Calculated properties

HSE06 hybrid DFT predicts that LiPaI4 (space group C2/m, #12) has a computed least direct gap of 0.84 eV.
HSE06 hybrid DFT predicts that AgTa2F12 (space group P-1, #2) has a computed least direct gap of 3.21 eV and a computed band gap with spin-orbit coupling of 3.19 eV.
HSE06 hybrid DFT gives KSrPuCl6 (space group P-31c, #163) a computed least direct gap of 3.71 eV.
r2SCAN meta-GGA gives LiHoZrS4 (space group Imma, #74) (remark: 4f levels left out) a computed least direct gap of 1.48 eV.
HSE06 hybrid DFT gives HoSCl (space group Pmmn) (remark: 4f levels left out) a computed least direct gap of 3.82 eV.
HSE06 hybrid DFT gives Ba3InSb3 (space group Pnma) a computed least direct gap of 0.63 eV, a computed band gap with spin-orbit coupling of 0.44 eV and a computed least direct gap with spin-orbit coupling of 0.44 eV.
r2SCAN+rVV10 predicts that KCu2AsBr6 (space group R-3) has a computed least direct gap of 1.86 eV.
HSE06 hybrid DFT gives BaSc2Se4 (space group Cmcm) a computed least direct gap of 1.74 eV, a computed band gap with spin-orbit coupling of 1.22 eV and a computed least direct gap with spin-orbit coupling of 1.70 eV.
HSE06 hybrid DFT gives Fe3(PO4)2(OH)2 (space group P21/c, #14) a computed least direct gap of 1.83 eV.
HSE06 hybrid DFT predicts that Cs3YSb2 (space group Ibam) has a computed least direct gap of 1.42 eV, a computed band gap with spin-orbit coupling of 1.39 eV and a computed least direct gap with spin-orbit coupling of 1.39 eV.
HSE06 hybrid DFT gives ErYO2Te (space group P21/m, #11) (remark: 4f levels left out) a computed least direct gap of 3.18 eV, a computed band gap with spin-orbit coupling of 2.50 eV and a computed least direct gap with spin-orbit coupling of 3.10 eV.
HSE06 hybrid DFT predicts that MnGe2F6 (space group C2/c) has a computed least direct gap of 5.14 eV.
HSE06 hybrid DFT gives Rb2LiNp3S8 (space group P1, #1) a computed least direct gap of 1.54 eV.
HSE06 hybrid DFT gives ZnMnSiO4 (space group Cmcm, #63) a computed least direct gap of 3.38 eV.
HSE06 hybrid DFT predicts that TlPuO3 (space group Fd-3m, #227) has a computed least direct gap of 1.59 eV.
HSE06 hybrid DFT gives clinopyroxene CaMnSi2O6 a computed least direct gap of 4.85 eV.
HSE06 hybrid DFT gives Fr2Mg2S3 (space group C2/m, #12) a computed least direct gap of 3.15 eV, a computed band gap with spin-orbit coupling of 3.11 eV and a computed least direct gap with spin-orbit coupling of 3.13 eV.
HSE06 hybrid DFT predicts that MnSiPO (space group Pmc21, #26) has a computed least direct gap of 1.14 eV.
HSE06 hybrid DFT gives Na2Li2B2O5 (space group Cmcm, #63) a computed least direct gap of 6.26 eV and a computed band gap with spin-orbit coupling of 6.26 eV.
HSE06 hybrid DFT predicts that SrEuZrTiO6 (space group F-43m, #216) has a computed least direct gap of 1.49 eV.
HSE06 hybrid DFT gives K3TlAc2O6 (space group C2/m, #12) a computed least direct gap of 2.93 eV, a computed band gap with spin-orbit coupling of 2.69 eV and a computed least direct gap with spin-orbit coupling of 2.70 eV.
HSE06 hybrid DFT gives BaAg2TeSe4 (space group I222, #23) a computed least direct gap of 0.25 eV, a computed band gap with spin-orbit coupling of 0.24 eV and a computed least direct gap with spin-orbit coupling of 0.24 eV.
HSE06 hybrid DFT gives Na2MgCdCl6 (space group R3) a computed least direct gap of 5.25 eV and a computed band gap with spin-orbit coupling of 5.16 eV.
HSE06 hybrid DFT gives IrF3 (iridium(III) fluoride) (space group C2/m, #12) a computed least direct gap of 3.96 eV, a computed band gap with spin-orbit coupling of 3.67 eV and a computed least direct gap with spin-orbit coupling of 3.84 eV.
HSE06 hybrid DFT predicts that Na3Al(BO3)2 (space group P-3m1) has a computed least direct gap of 4.62 eV and a computed band gap with spin-orbit coupling of 4.62 eV.
r2SCAN+U+rVV10 predicts that V2Cl3F (space group C2/m, #12) has a computed least direct gap of 3.19 eV.
HSE06 hybrid DFT gives Na4Ga3Si3O12Cl sodalite a computed least direct gap of 6.02 eV and a computed band gap with spin-orbit coupling of 6.02 eV.
HSE06 hybrid DFT predicts that Tl2TeCl6 (space group Fm-3m, #225) has a computed least direct gap of 3.36 eV, a computed band gap with spin-orbit coupling of 2.99 eV and a computed least direct gap with spin-orbit coupling of 3.25 eV.
HSE06 hybrid DFT gives MgMo2O2(PO4)2 (space group P1) a computed least direct gap of 1.61 eV.
HSE06 hybrid DFT gives Ca2Ag3Cl8 (space group C2/m, #12) a computed least direct gap of 0.65 eV.
HSE06 hybrid DFT gives Na3Cd2SbO6 (space group C2/m) a computed least direct gap of 3.28 eV, a computed band gap with spin-orbit coupling of 3.15 eV and a computed least direct gap with spin-orbit coupling of 3.28 eV.
r2SCAN+U gives RbMnPuCl6 (space group P-31c, #163) a computed least direct gap of 2.00 eV and a computed band gap with spin-orbit coupling of 1.86 eV.